a-S0.67Ge0.33 was studied in r2SCAN+rVV10 (remark: a learned potential made the glass), where its electronic dielectric constant εel equals 4.50 and its static dielectric constant (electronic + ionic) equals 6.34.
a-Te0.35Sb0.33Si0.32 was studied in r2SCAN with HSE06's shift (remark: a learned potential made the glass), where its n at 1550 nm equals 4.442.
a-Te0.79Se0.21 was studied in r2SCAN+rVV10 (remark: a learned potential made the glass; this method failed its lab check; its conductivities tend to be low), where its Allen–Feldman κ at 600 K equals 0.150 W m⁻¹ K⁻¹.
amorphous silicon magnesium oxynitride (Si0.85Mg0.15O0.74N0.74) was studied in r2SCAN+rVV10 (remark: a learned potential made the glass), where its k_min(300 K) in the Cahill-Pohl model equals 1.4 W m⁻¹ K⁻¹, its high-T Cahill-Watson-Pohl minimum thermal conductivity equals 1.9 W m⁻¹ K⁻¹, its longitudinal speed of sound equals 8.25 km s⁻¹ and its shear wave velocity equals 4.77 km s⁻¹.
amorphous Fe0.79B0.08P0.07Co0.06 alloy was studied in DFT (r2SCAN) (remark: a learned potential made the glass; this method failed its lab check), where its vibrational contribution to the thermal conductivity at room temperature equals 0.93 W m⁻¹ K⁻¹.
Within DFT (r2SCAN), amorphous Co0.84Ta0.1W0.06 alloy (remark: a learned potential made the glass; some cells are partly ordered; this method failed its lab check) is found to have a vibrational contribution to the thermal conductivity at room temperature of 0.75 W m⁻¹ K⁻¹.
a-Ta0.76Si0.24O2.38 was studied in r2SCAN+rVV10 (remark: a learned potential made the glass), where its k_min(300 K) in the Cahill-Pohl model equals 0.77 W m⁻¹ K⁻¹, its high-T Cahill-Watson-Pohl minimum thermal conductivity equals 0.83 W m⁻¹ K⁻¹, its longitudinal speed of sound equals 4.14 km s⁻¹ and its shear wave velocity equals 2.34 km s⁻¹.
Within r2SCAN+rVV10, a-Se0.5As0.27Sb0.23 (remark: a learned potential made the glass; this method failed its lab check; its conductivities tend to be low) is found to have a κ at room temperature in the Allen-Feldman model of 0.162 W m⁻¹ K⁻¹ and a 300 K thermal diffusivity of 0.119 mm²/s.
Within r2SCAN+rVV10, a-As0.35Ge0.34S0.31 (remark: a learned potential made the glass) is found to have a material density of 4.112 g/cm^3, a tensile modulus of 38.547 GPa, an average coordination number Z of 3.040, an average distance between bonded atoms of 2.395 Å and an E_form of -0.068 eV/atom.
Within DFT (r2SCAN), amorphous Zr0.68Nb0.22B0.1 alloy (remark: a learned potential made the glass; this method failed its lab check) is found to have a total thermal conductivity κ_tot at 600 K of 10.8 W m⁻¹ K⁻¹.
a-Ti0.67La0.33O1.83 was studied in DFT (r2SCAN) (remark: a learned potential made the glass), where its total dielectric constant (electronic + ionic) equals 28.275.
Within r2SCAN+rVV10, a-Ge0.49Te0.32Se0.19 (remark: a learned potential made the glass; this method failed its lab check; its conductivities tend to be low) is found to have an Allen–Feldman κ at 100 K of 0.163 W m⁻¹ K⁻¹, an Allen–Feldman κ at 150 K of 0.172 W m⁻¹ K⁻¹, an Allen–Feldman κ at 200 K of 0.176 W m⁻¹ K⁻¹, an Allen–Feldman κ at 250 K of 0.178 W m⁻¹ K⁻¹, an Allen–Feldman κ at 400 K of 0.180 W m⁻¹ K⁻¹ and an Allen–Feldman κ at 500 K of 0.180 W m⁻¹ K⁻¹.